Simulation summary

crystal  case  theory  remark  bond dissociation energy at 0 K [eV]
gas-phase dissociation SH(OEt) → S(OEt) + H  -  CCSD(T)//ωB97X-D3(BJ)  not checked against measurements  3.26
gas-phase dissociation B(vinyl)Cl2 → BCl2 + C2H3  -  r²SCAN-D4//ωB97X-D3(BJ)  not checked against measurements  4.62
gas-phase dissociation SbH2(OiPr) → SbH(OiPr) + H  -  PBE0-D3(BJ)//ωB97X-D3(BJ)  not checked against measurements  2.62
gas-phase dissociation 1,4-C6H4F2 → C6H4F (SMILES Fc1cc[c]cc1) + F  parent molecule: 1,4-difluorobenzene  PBE0-D3(BJ)//ωB97X-D3(BJ)  not checked against measurements  5.36